formula & space group & case & method & remark & binding energy to the dislocation (positive = attractive) at a Fermi level 0.16 eV above the VBM [eV] & binding energy to the dislocation (positive = attractive) at a Fermi level 0.42 eV above the VBM [eV] \\
\hline
Si & Fd-3m & Ge on Si's site at the Frank partial of interstitial type, Burgers vector 1/3⟨111⟩, line along ⟨110⟩, fault plane (111), core structure: 5/7 ring, with every atom fourfold, one defect per 15.4 Å of line & r²SCAN & this method missed its lab check & 0.13 & 0.13 \\